First-principles data

Calculations on V2GaSi in P6_3/mmc, no. 194 with BEEF-vdW yield a volume of 15 Å³/atom.